According to PBEsol, Ac2HfN2O2 (No. 139) has a minimum optical phonon frequency ω_min at the Γ point (imaginary modes negative) of -43.90 cm⁻¹, a reflectivity at 589 nm of 21.69 %, an index of refraction at 589 nm of 2.739, an optical extinction coefficient at a wavelength of 589 nm of 0.104, an index of refraction at 193 nm of 2.600 and an optical extinction coefficient at a wavelength of 193 nm of 1.738.